Calculated properties

Ca2Pd3Zn (R-3m); hybrid DFT (HSE06); density of states within about 0.4 eV of the Fermi energy 0.271 states/eV per atom
Ba4Pt8As3P (C222); r2SCAN+D3(BJ); density of states within about 0.4 eV of the Fermi energy 0.348 states/eV per atom; alloy formation enthalpy from the I41/amd parent compounds BaPt2P and BaPt2As -4.074 meV/atom
Zr3MoRu2Si3 (Cm), V_Zr^{0} center (site 1 of 2), 27-site supercell; r2SCAN+D3(BJ); density of states within about 0.4 eV of the Fermi energy 0.510 states/eV per atom
Nb3Ir (Pm-3n), Pb substituting for Ir, 1 in 8; DFT (r2SCAN); density of states within about 0.4 eV of the Fermi energy 0.777 states/eV per atom